formula; space group; method; mean distance d_avg of the 10 nearest atoms from the Sn site [Å]
Mg3Pt2Sn4; No. 12; r²SCAN; 3.056